Simulation summary

H_i in a-Ga₂O₃, realization no. 1 of the 180-atom cell | DD-PBE0 + transition-state theory with r2SCAN prefactors (remark: a learned potential made the glass; the activation energy is too high, to judge by measurements) | log10 of the defect diffusion coefficient in cm²/s for charge state +1 at 100 °C: -20.7 | log10 of the defect diffusion coefficient in cm²/s for charge state +1 at 200 °C: -16.4 | log10 of the defect diffusion coefficient in cm²/s for charge state +1 at 300 °C: -13.6 | log10 of the defect diffusion coefficient in cm²/s for charge state +1 at 400 °C: -11.6
an adlayer of NH2 on Al-terminated Al3Ta(110), 1.4 nm² cell | RPBE//rev-vdW-DF2 (remark: not checked against measurements) | average formation energy per adsorbed species at 0.7 per square nanometre, relative to NH₃ and H₂ in the gas phase: -0.84 eV | average formation energy per adsorbed species at 2.9 per square nanometre, relative to NH₃ and H₂ in the gas phase: -0.73 eV | average formation energy per adsorbed species at 4.3 per square nanometre, relative to NH₃ and H₂ in the gas phase: -0.65 eV | average formation energy per adsorbed species at 5.7 per square nanometre, relative to NH₃ and H₂ in the gas phase: -0.54 eV | average formation energy per adsorbed species at 7.2 per square nanometre, relative to NH₃ and H₂ in the gas phase: -0.44 eV
W in Im-3m, As on W's site at the coherent twin boundary on (112) | r²SCAN (remark: not checked against measurements) | ΔE_seg (site adjacent to the fault plane, nearest position, negative = segregation favored): -0.188 eV | E_seg at the most stable site near the fault, negative for binding: -0.624 eV
2H-MoSe₂, H-on-Se substitution | G₀W₀@r2SCAN + r2SCAN+rVV10 relaxation energies (remark: not converged with the cell's size; not checked against measurements) | charge-state transition level (0/+) referenced to the VBM: 0.34 eV
indium zinc oxide (amorphous, 1 In per 2 Zn), O atom (bonded to 4 Zn at 1.92 to 2.01 Å), defect-free quenched configuration #2 | r²SCAN (remark: such values missed their lab check; a learned potential made the glass) | nuclear quadrupole coupling constant C_Q of ¹⁷O: 2.23 MHz | ηQ: 0.40
isolated neutral Sc–Xe diatomic system, most stable electronic state found, E = 0 for the dissociated atoms | scalar-relativistic MP2 (remark: not checked against measurements) | interatomic potential energy U(r) at r = 2.6 Å: 0.965 eV | interatomic potential energy U(r) at r = 2.8 Å: 0.566 eV | interatomic potential energy U(r) at r = 3 Å: 0.345 eV | interatomic potential energy U(r) at r = 3.25 Å: 0.185 eV | interatomic potential energy U(r) at r = 3.5 Å: 0.088 eV | interatomic potential energy U(r) at r = 3.75 Å: 0.029 eV
indium zinc oxide (amorphous, 5 In per 1 Zn), O atom (bonded to 4 In; 3.97 Å from the defect) (the lower in coupling of 2 such) at an O vacancy (charge +2; the missing O was bonded to 4 In; nearest metals In at 2.1 Å, In at 2.2 Å, In at 2.3 Å, In at 2.3 Å and In at 3.4 Å) | LAK on r2SCAN geometries (remark: such values missed their lab check; a learned potential made the glass; includes a lasting rearrangement of the glass) | nuclear quadrupole coupling constant C_Q of ¹⁷O: -0.99 MHz
tetragonal (P42/nmc) HfO2, clamped to the polar phase's (101) plane at -2% biaxial strain, in its own lowest orientation | r2SCAN+rVV10 (remark: not checked against measurements) | calculated electronic band gap: 5.19 eV
the reaction HCN* → CN* + H* on Ru(10-11) | RPBE//rev-vdW-DF2 | activation energy from the adsorbed reactant: 0.50 eV | TS energy vs. gas-phase reactant: -1.09 eV
gaseous i-C3F7I, name: heptafluoro-2-iodopropane | binary-encounter-Bethe (BEB) theory on Hartree-Fock orbitals with an ωB97M-V threshold (remark: not checked against measurements) | total ionization cross section at an incident electron energy of 12 eV: 0.575 Å² | total ionization cross section at an incident electron energy of 15 eV: 1.60 Å² | total ionization cross section at an incident electron energy of 20 eV: 3.25 Å² | total ionization cross section at an incident electron energy of 30 eV: 7.30 Å² | total ionization cross section at an incident electron energy of 50 eV: 11.9 Å² | total ionization cross section at an incident electron energy of 70 eV: 13.7 Å²
pristine MgO(100), surface O atom (bonded to 5 Mg, and to Si of the adsorbate; 0.2 Å above the adsorbate-free surface's top heavy atom) beside intact adsorbed SiF4, adsorbed at a surface density of 0.71 × 10¹⁴ per cm² | r2SCAN on r2SCAN+rVV10 geometries | ground-state q_Bader(O): -1.67 e | final-state Bader charge of O, including the core-hole charge: -0.95 e
layered hexagonal (held flat) Ga0.75Sc0.25N with Al on 33.3% of the cation sites, stress-free, one quasi-random Ga20Al16Sc12N48 cell | HSE06 on r2SCAN+rVV10 geometries (remark: not checked against measurements) | valence band offset relative to the wurtzite phase (anion-aligned): 1.04 eV | CBM relative to wurtzite CBM (aligned at the anions): 0.02 eV
MoP in P6̄m2, no. 187, freestanding (0001) thin film (t = 2.39 nm), 15-atomic-layer slab, Mo termination on both surfaces, 300 K, current ∥ [112̄0] | PBEsol on rescaled r2SCAN geometries (remark: not checked against measurements) | ballistic conductance per width G/W at -0.2 eV relative to the Fermi level: 19.2 G₀/nm | ballistic conductance per width G/W at -0.1 eV relative to the Fermi level: 19.4 G₀/nm | ballistic conductance per width G/W at +0.1 eV relative to the Fermi level: 18.0 G₀/nm | ballistic conductance per width G/W at +0.2 eV relative to the Fermi level: 17.1 G₀/nm
(2 1 3) Al₃Ti surface in I4/mmm, no. 139, outer planes as cut: Al/Ti/Al/Al at depths of 0.0/0.4/0.7/1.1 Å, axes: 3.8 × 3.8 × 8.6 Å | r2SCAN+rVV10//rev-vdW-DF2 (remark: not checked against measurements) | specific surface energy (at mid-range chemical potentials): 2.15 J m⁻²
SrTiO₃–BaZrO₃ perovskite superlattice with (001) orientation, 1 and 1 cation planes in turn, stress-free, space group Pc, pseudocubic axes a ≤ b, single domain at 0 K and fixed strain | r2SCAN+rVV10 with PBEsol's Born charges and ε∞ (remark: this method missed its lab check; the cell is polar, so this may be a frozen ferroelectric's response; omits the quantum motion that keeps real SrTiO3 non-polar) | εr (E ⊥ layers, between ±1 MV/cm): 49.5 | polarization induced by 1 MV/cm (normal to the layers, in the stiffer sense): 4.18 μC/cm² | energy density stored at 1 MV/cm (normal to the layers, in the stiffer sense): 2.05 J/cm³ | polarization induced by 1 MV/cm (normal to the layers, in the softer sense): 4.40 μC/cm² | energy density stored at 1 MV/cm (normal to the layers, in the softer sense): 2.21 J/cm³
indium zinc oxide (amorphous, 1 In per 1 Zn), In atom (bonded to 6 O at 2.12 to 2.34 Å) (the higher in coupling of 2 such), defect-free quenched configuration #4 | HSE06 on r2SCAN geometries (remark: such values missed their lab check, which had only other elements; a learned potential made the glass; the sign means little, as η is near 1) | ¹¹⁵In quadrupole coupling C_Q (eQV_zz/h): 207 MHz
InGaZnO₄ in a low-density amorphous state at 5.53 g/cm³, O atom (bonded to 2 In and 1 Ga; 3.16 Å from the defect) at an O vacancy holding one H (charge +1; as H on metal; the missing O was bonded to 2 In and 1 Ga; nearest metals In at 2.0 Å, In at 2.2 Å, Ga at 2.9 Å, Ga at 3.1 Å and Zn at 3.2 Å) | r²SCAN (remark: such values missed their lab check; a learned potential made the glass) | nuclear quadrupole coupling constant C_Q of ¹⁷O: 5.66 MHz | ηQ: 0.29
NbN in P-6m2, Cu migration by the vacancy mechanism, on N's site, paired with a vacancy of N | r²SCAN (remark: not checked against measurements) | solute–vacancy binding energy (positive = attractive): 0.64 eV
the gas-phase reaction SeH(iPr) → Se + C3H8 | ωB97M-V//PBE0-D3(BJ) (remark: not checked against measurements) | ΔH_rxn at 298 K: 153.8 kJ mol⁻¹ | Gibbs free energy of reaction at 298 K and 1 bar: 120 kJ mol⁻¹ | Gibbs free energy of reaction at 500 K and 1 bar: 98 kJ mol⁻¹ | Gibbs free energy of reaction at 700 K and 1 bar: 76 kJ mol⁻¹
the aqueous cleavage of the Si-O bond of SiF3-OSO2OH (a cluster model of SiO2 in sulfuric acid) by water (helped by H3PO4), 3 further explicit waters, etchant at 1 mol/L, associative path | ωB97M-V/SMD//B3LYP-D4 (remark: this method missed its lab check; a lower path may exist) | Δ‡G at 25 °C (greatest increase from the reactants or any preceding local minimum, counting those off the path): 29.9 kJ mol⁻¹ | log₁₀(k_TST/s⁻¹) per bond (25 °C, [etchant] = 1 M): 7.6
a-SiO₂ (4.1 OH/nm²), reaction O-H* + SiMe3(NHSiMe3) → O-SiMe2(NHSiMe3)* + CH4 (first ligand exchange), periodic cell with a 1.45 nm² cross section | r2SCAN+rVV10 (remark: one patch of a glass that a learned potential made) | highest occupied level of the slab relative to the vacuum level before the reaction: -8.14 eV | lowest unoccupied orbital energy of the unreacted slab on the vacuum scale: -1.94 eV | slab HOMO energy vs. vacuum after reaction (any gas-phase product removed): -6.28 eV | lowest unoccupied eigenvalue of the final-state slab (E_vac = 0, any gas-phase product removed): -1.64 eV
HfO₂ on Si(001) with an interfacial SiO₂ layer, O atom (bonded to 2 Si at 1.64 to 1.68 Å with an angle of 126°; 2.7 Å from the defect's centre; 1.8 Å into the amorphous SiO2 from the SiO2/HfO2 interface nearest the channel's lower face) at an O vacancy (charge 0; 1.3 Å into the amorphous SiO2 from the Si/SiO2 interface at the channel's lower face) in a stack | HSE06 ΔSCF (remark: atoms' shifts narrowly missed their lab check; one small model of the interface) | O 1s core-level shift (CLS) referenced to the same atom in the defect-free cell: -0.43 eV
wurtzite GaN, Mn-on-Ga substitution next to a Ga-site vacancy, total spin moment of 5 μB in the 0 charge state and 4 μB in the -1 charge state | DD-r2SCAN (remark: the spin is unsure) | ΔQ (0/-1): 1.76 amu^½ Å | largest atomic displacement between the 0 and -1 charge states: 0.12 Å
an adlayer of atomic Zn on Ni(111), 0.85 nm² cell | optB88-vdW//rev-vdW-DF2 (remark: not checked against measurements; lies above a mixture of thinner and denser layers in rev-vdW-DF2) | adsorption energy per adsorbate averaged over the adlayer, 4.7 per square nanometre, negative if bound: -1.51 eV | adsorption energy per adsorbate averaged over the adlayer, 7.1 per square nanometre, negative if bound: -1.58 eV | adsorption energy per adsorbate averaged over the adlayer, 9.4 per square nanometre, negative if bound: -1.59 eV
gas-phase reaction PH2(iBu) → PH3 + Me2C=CH2 | PBE0-D3(BJ) (remark: not checked against measurements) | ΔH_rxn at 298 K: 88.4 kJ mol⁻¹ | ΔS_rxn at 298 K and 1 bar: 148 J/(mol K)
Ge(100) (2×1) reconstructed surface with every dimer atom capped by one H, full inhibitor layer of (dimethylamino)trimethylsilane (bound by SiMe3(NMe2) + H* → SiC3H9* + C2H7N), 1.28 nm² supercell, coverage of 3.1 molecules/nm² | r2SCAN+rVV10 (remark: the full layer is unfavourable at 200 °C and 100 Pa; this layer may not form) | largest opening diameter after removal of the most weakly bound molecule: 4.1 Å | θ_vdW: 0.92 | diameter of the widest gap between adsorbed molecules: 1.2 Å | mean thickness of the molecular layer, from the surface to each molecule's top atom: 4.2 Å
scission of surface-bound MoO₂(C₂H₄)Cl into surface-bound MoO₂Cl and C₂H₄ on Mo(110) | r2SCAN+rVV10//rev-vdW-DF2 (remark: the same calculation in rev-vdW-DF2 missed its lab check) | activation energy from the adsorbed reactant: 0.98 eV
mono-H-terminated Si(100)-(2×1) (one H bonded to each dimer atom), etch step (*O)2(*SiH)SiH + HCl(g) → (*O)2SiHCl + *SiH2 (HCl breaking the Si-Si dimer bond; O inserted in two of its back bonds), lateral cell area of 1.18 nm² | RPBE//r2SCAN+rVV10 (remark: r2SCAN+rVV10 missed its lab check on barriers) | activation energy from the adsorbed state: 1.38 eV | transition-state energy relative to the separated reactants: 1.46 eV | energy barrier for the back reaction: 2.49 eV | overall barrier height, max(Ej − Ei) for state j after state i: 1.46 eV
gaseous W(O)Me2, name: dimethyloxotungsten | ωB97M-V//ωB97X-D3(BJ) (remark: not checked against measurements; a ground state's spin is unsure) | VIE: 8.40 eV | adiabatic ionisation energy: 7.40 eV | vertical electron affinity: 1.04 eV | electron affinity E(optimized neutral) − E(optimized anion): 1.10 eV
the gas-phase reaction MoOF4 + SiCl(OSiH3)3 → MoOClF3 + SiF(OSiH3)3, second reactant: a molecular model of a chloride; surface modeled: silica | ωB97M-V//ωB97X-D3(BJ) (remark: not checked against measurements) | enthalpy of the singlet transition state relative to the separated reactants at 298 K: 53.0 kJ mol⁻¹
B–O bond scission by HF(aq) in the B(OH)₂-OSi(OH)₃ cluster model of borosilicate glass, 1 M etchant, 3 more waters treated explicitly, associative channel | ωB97M-V/SMD//B3LYP-D4 (remark: this method missed its lab check) | Eel(reactant complex) − Eel(separated reactants): -45.5 kJ mol⁻¹ | electronic energy of the first transition state (B–F bond formation with hydrogen transfer) with respect to the isolated reactants: -11.4 kJ mol⁻¹ | electronic energy of the first intermediate (adduct) relative to the separated reactants: -48.4 kJ mol⁻¹ | ΔE_elec of the H-transfer transition state TS2 vs. separated reactants: -27.1 kJ mol⁻¹ | Eel(INT2, adduct) − Eel(separated reactants): -29.4 kJ mol⁻¹ | ΔE(TS3, B–O cleavage) relative to isolated reactants: -28.6 kJ mol⁻¹
β-CSi, Mn interstitial defect, in the lowest-energy configuration along its migration path | GGA-PBEsol (remark: not checked against measurements) | isotropic elastic dipole in charge state +2 with the Fermi level at the VBM (positive for lattice expansion): 15.3 eV